Co2La in R3m, no. 160 | r²SCAN | max. atomic moment: 1.66 Bohr magnetons | magnetization: 0.02 T | abs((N_↑ − N_↓)/(N_↑ + N_↓)) at EF: 43 % | energy gain of the FM state over the most stable alternative spin configuration: -56 meV per magnetic atom